{"compound": "ordered Pt₂Ge₁.₅Si₁.₅", "space_group": "P-6m2", "system": "+3% strain along [11-20], no Poisson relaxation", "method": "PBE", "density of states within about 0.2 eV of the Fermi level [states/eV per atom]": 0.365, "energy relative to the unstrained cell [meV/atom]": 8.013, "uniaxial stress, positive in tension [GPa]": 5.074}